Calculated properties

According to DFT-HSE06, Al2CuPt (#67) has a density of states within about 0.2 eV of the Fermi level of 0.177 states/eV per atom.
According to MS-PBEl, Zn6SeSTe4 (I222) (-0.8% biaxial strain in the (010) plane) has a calculated band gap of 0.50 eV.
According to DFT-r2SCAN, Br5ClCs2Po (#107) has a mean electron effective mass of 0.50 electron masses.
At the DFT-r2SCAN level, Cr3Si (#225) (remark: doubtful) shows a lowest optical phonon at the zone centre (negative if imaginary) of 214.8 cm⁻¹.
According to DFT-HSE06, CdOSeSr (#186) has a calculated smallest direct gap of 2.481 eV and a hole mass (harmonic mean over directions) of 0.434 m_e.
According to MACE-MPA-0 (machine-learned potential), Pt6AlGe (I-42m) has an elastic constant C44 of 68.54 GPa, a Poisson's ratio (Hill average) of 0.381, a longitudinal speed of sound in a polycrystal of 4.166 km/s, a transverse speed of sound in a polycrystal of 1.826 km/s and an elastic Debye temperature of 247.3 K.
According to DFT-r2SCAN, La3ZnN3 (P4/mmm) has a formation energy of -1.23 eV per atom.
At the HSEsol level, PdPtW (#63) (+2.4% biaxial strain parallel to (100)) shows a density of states within about 0.2 eV of the Fermi level of 0.483 states/eV per atom, an energy relative to the unstrained cell of 32.04 meV/atom and a mean in-plane stress, positive in tension of 14.16 GPa.